First-principles data

Within r2SCAN+U, CuGa₃O₆ (space group Cm, monoclinic) is found to have a net spin moment of 0.00 Bohr magnetons per atom.
NiFeTi₃Mo₁₇S₃₉ (space group P1, triclinic) was studied in r2SCAN meta-GGA (remark: the magnetic order is undecided), where its net spin moment equals 0.08 Bohr magnetons per atom.
Ag₆Ga₇O₁₄ (space group R-3, rhombohedral) was studied in r2SCAN meta-GGA, where its net spin moment equals 0.03 Bohr magnetons per atom.
Sr₂YPaO₆ (space group P2₁/c, monoclinic) was studied in r2SCAN meta-GGA, where its net spin moment equals 0.00 Bohr magnetons per atom.
Within r2SCAN meta-GGA, Y₄Rh₃Pt₉ (space group I4/mmm, tetragonal) is found to have a net spin moment of 0.00 Bohr magnetons per atom.
Within r2SCAN meta-GGA, SrSc₂Zr₂Sb₂S (space group I4/mmm, tetragonal) is found to have a net spin moment of 0.00 Bohr magnetons per atom.
Na₂Hf₆P₃Te₆ (space group P-31m, trigonal) was studied in r2SCAN+rVV10, where its net spin moment equals 0.00 Bohr magnetons per atom.
Within r2SCAN+rVV10, BaCaSi (space group Pnma) is found to have a net spin moment of 0.00 Bohr magnetons per atom.
α-Hg₂Te₂O₇ was studied in r2SCAN meta-GGA, where its net spin moment equals 0.00 Bohr magnetons per atom.
Y₃Ge₅Br (space group Pmmn, orthorhombic) was studied in r2SCAN+rVV10, where its net spin moment equals 0.00 Bohr magnetons per atom.
RbSn₁₂Te₁₂I (space group R-3, rhombohedral) was studied in r2SCAN+rVV10, where its net spin moment equals 0.00 Bohr magnetons per atom.
K₂In(HF₂)S₂ (space group C222₁, orthorhombic) was studied in r2SCAN+rVV10, where its net spin moment equals 0.00 Bohr magnetons per atom.
Within r2SCAN meta-GGA, LuNi₄Sn (space group F-43m, cubic) is found to have a net spin moment of 0.00 Bohr magnetons per atom.
Na₃HI₂ (space group Pnma, orthorhombic) was studied in r2SCAN+rVV10, where its net spin moment equals 0.00 Bohr magnetons per atom.
Hf3Ti (space group P63/mmc) was studied in r2SCAN meta-GGA, where its net spin moment equals 0.00 Bohr magnetons per atom.
Within r2SCAN+U, Mg₁₀VO₁₂ (space group C2, monoclinic) (remark: the magnetic order is undecided) is found to have a net spin moment of 0.04 Bohr magnetons per atom.
Zr₂Cu₂As₃ (space group P6₃/mmc, hexagonal) was studied in r2SCAN meta-GGA, where its net spin moment equals 0.00 Bohr magnetons per atom.
Within r2SCAN meta-GGA, PaO(BO₃) (space group P-1, triclinic) is found to have a net spin moment of 0.00 Bohr magnetons per atom.
Within DFT (PBEsol), La₄₇MgNi₁₅N (space group Cm, monoclinic) is found to have a net spin moment of 0.00 Bohr magnetons per atom.
GdRu₂Si (space group Cmcm, orthorhombic) was studied in r2SCAN meta-GGA (remark: the magnetic order is undecided), where its net spin moment equals 0.00 Bohr magnetons per atom.
Within r2SCAN meta-GGA, Sc₂Ge (space group Pnma, orthorhombic) is found to have a net spin moment of 0.00 Bohr magnetons per atom.
Within r2SCAN meta-GGA, Ca₃FeO₄ (space group Cm, monoclinic) (remark: the magnetic order is undecided) is found to have a net spin moment of 0.00 Bohr magnetons per atom.
AlPO4 (space group I41/a) was studied in r2SCAN meta-GGA, where its net spin moment equals 0.00 Bohr magnetons per atom.
Hf₄Ge₂Si₄SbTe (space group Amm2, orthorhombic) was studied in r2SCAN+rVV10, where its net spin moment equals 0.00 Bohr magnetons per atom.